Calculations on La₃PdRh₂Sn₃ (P6̄2m, no. 189) with r2SCAN meta-GGA yield an ω_p of 2.95 eV, a root mean square (RMS) electron velocity on the Fermi surface of 3.97 ×10⁵ m/s, a bulk resistivity × electron mean free path of 24.3 ×10⁻¹⁶ Ω m², a minimum plasma energy ħω_p of 2.41 eV, a ħω_p (max) of 3.82 eV and a ρλ product along the best axis of 15.3 ×10⁻¹⁶ Ω m².